1. PtTe [R-3m], Mg-on-Pt substitution, 7.14% Mg doping: rVV10 near-Fermi-level density of states (DOS, window half-width ≈ 0.4 eV) 0.539 states/eV per atom
2. Pt7Ge [Fm-3m], neutral Ge vacancy, calculated in a cell of 32 atoms: rMS-RPBEl near-Fermi-level density of states (DOS, window half-width ≈ 0.4 eV) 0.986 states/eV per atom
3. UFe3B2 [P6/mmm], neutral B vacancy, 36-atom cell: PBEsol near-Fermi-level density of states (DOS, window half-width ≈ 0.4 eV) 1.034 states/eV per atom
4. Y4AgIn [P4/mmm]: HSE06 near-Fermi-level density of states (DOS, window half-width ≈ 0.4 eV) 0.974 states/eV per atom
5. Sr2Pd4As3 [I-4m2]: HSE03 near-Fermi-level density of states (DOS, window half-width ≈ 0.4 eV) 0.322 states/eV per atom
6. Ca2PdIn [P4/mmm], neutral H interstitial, calculated in a cell of 32 atoms: vdW-DF-cx near-Fermi-level density of states (DOS, window half-width ≈ 0.4 eV) 0.514 states/eV per atom
7. Sr2Mg2SiGe [P4mm], neutral Mg vacancy, calculated in a cell of 24 atoms: MVS near-Fermi-level density of states (DOS, window half-width ≈ 0.4 eV) 0.329 states/eV per atom
8. 4Hb-tantalum(IV) selenide, Cu-on-Ta substitution (site 2 of 2), 1/12 substitution: r²SCAN+D3(BJ) near-Fermi-level density of states (DOS, window half-width ≈ 0.4 eV) 0.542 states/eV per atom
9. Mg2NiIn8 [P4/mmm], neutral C interstitial, calculated in a cell of 33 atoms: SOGGA near-Fermi-level density of states (DOS, window half-width ≈ 0.4 eV) 0.421 states/eV per atom
10. Ru3PtNi2 [Pmma]: PBEsol near-Fermi-level density of states (DOS, window half-width ≈ 0.4 eV) 1.449 states/eV per atom
11. Hf4ZrSe6Te4 [P3m1], neutral O interstitial, 45-atom cell: rVV10 near-Fermi-level density of states (DOS, window half-width ≈ 0.4 eV) 0.251 states/eV per atom
12. Mn5B3 [Fmmm], neutral B vacancy (9-fold site), calculated in a cell of 32 atoms: r²SCAN near-Fermi-level density of states (DOS, window half-width ≈ 0.4 eV) 0.495 states/eV per atom, spin polarization near the Fermi level 19.07 %, M_tot per cell 36.09 Bohr magnetons, maximum local spin moment 2.521 Bohr magnetons
13. SrAl12 [I4/mmm], neutral Sr vacancy, 52-atom cell: r²SCAN near-Fermi-level density of states (DOS, window half-width ≈ 0.4 eV) 0.386 states/eV per atom
14. Ag10In3SnSb2 [Pm], neutral Sb vacancy (next to 5 Ag, 2 In and 2 Sn), 32-atom cell: HSE06 near-Fermi-level density of states (DOS, window half-width ≈ 0.4 eV) 0.286 states/eV per atom
15. Sc4STe5 [P-1]: HSE06 near-Fermi-level density of states (DOS, window half-width ≈ 0.4 eV) 0.120 states/eV per atom
16. L12 Ni3Ge, In-on-Ge substitution, 1/8 substitution: optB86b-vdW near-Fermi-level density of states (DOS, window half-width ≈ 0.4 eV) 0.791 states/eV per atom
17. Ba2CoZnN [P4/mmm], Ga substituting for Co, 1 in 6: PBEsol near-Fermi-level density of states (DOS, window half-width ≈ 0.4 eV) 0.621 states/eV per atom
18. Ta5WC6 [C2/m]: PBEsol near-Fermi-level density of states (DOS, window half-width ≈ 0.4 eV) 0.338 states/eV per atom, G_H 233.6 GPa, Young's modulus E in the Hill approximation 573.6 GPa, polycrystalline Poisson's ratio ν (Hill average) 0.228, polycrystalline longitudinal sound velocity 6.681 km/s, transverse wave speed c_T in a polycrystalline solid 3.967 km/s
19. Ca2GaAl2 [C2/m]: LDA near-Fermi-level density of states (DOS, window half-width ≈ 0.4 eV) 0.486 states/eV per atom
20. UPdIn [P31m], neutral In vacancy, calculated in a cell of 27 atoms: rVV10 near-Fermi-level density of states (DOS, window half-width ≈ 0.4 eV) 1.838 states/eV per atom, spin polarization near the Fermi level 61.50 %, M_tot per cell 21.84 Bohr magnetons, maximum local spin moment 2.161 Bohr magnetons
21. BaCo2Ga3 [Cmcm]: PBEsol near-Fermi-level density of states (DOS, window half-width ≈ 0.4 eV) 0.768 states/eV per atom
22. RhInBi [F-43m], Cu-on-Rh substitution, 1/8 substitution: r²SCAN near-Fermi-level density of states (DOS, window half-width ≈ 0.4 eV) 0.402 states/eV per atom
23. TiW6 [R-3m], Sc-on-Ti substitution, 1/4 substitution: HSE06 near-Fermi-level density of states (DOS, window half-width ≈ 0.4 eV) 0.406 states/eV per atom
24. CuCd6InO8 [P-42m], Ga substituting for Cd (site 3 of 3), 1 in 12: PBEsol near-Fermi-level density of states (DOS, window half-width ≈ 0.4 eV) 0.253 states/eV per atom, M_tot per cell 0.000 Bohr magnetons, maximum local spin moment 0.000 Bohr magnetons